First-principles data

We ran HSE06 + SOC on anti-K2NiF4-type Ba4Bi2O and found that its largest principal hole effective mass is 4.6 m0, its density of states effective mass of holes is 0.33 m0 and its 300 K effective density of valence-band states N_V is 4.7e+18 cm^-3.
When Bi5Ir2O12 (#12) is calculated with DFT-HSE06, the largest principal hole effective mass is 1.6 m0, the density of states effective mass of holes is 0.94 m0 and the 300 K effective density of valence-band states N_V is 2.3e+19 cm^-3.